At the r2SCAN+rVV10 level, the band of the torsion of OH bonded to Si (one mode per cell) at the reacting site before the step O-H* + O-Hf(C5H5)(NMe2)2* → (O)2Hf(C5H5)(NMe2)* + HNMe2 (earlier: HfCp(NMe2)3 binds at O-H and loses NMe2 as HNMe2) on amorphous SiO₂ surface model (OH coverage = 4.1 nm⁻²) (lateral cell size 1.5 nm²) (remark: not checked against measurements; one small patch, and a learned potential made the glass) shows an absolute IR intensity A per cell (E-field perpendicular to the surface) of 1.0 km/mol.

At the r2SCAN+rVV10 level, the band of the antisymmetric C-H stretch of CH3 bonded to O (the lower in wavenumber of 2 such; 2 modes per cell) at the reacting site after the step Si-H* + Si(nPr)(OMe)3 → Si-Si(nPr)(OMe)2* + MeOH on Si(100)-(2×1), with one H on each dimer atom (1.2 nm² cell) (remark: not checked against measurements; this method's intensities are noisy on Si and Ge, and weak ones by twofold or more; the product may have lower forms) shows an absolute IR intensity A per cell (E-field perpendicular to the surface) of 6.7 km/mol.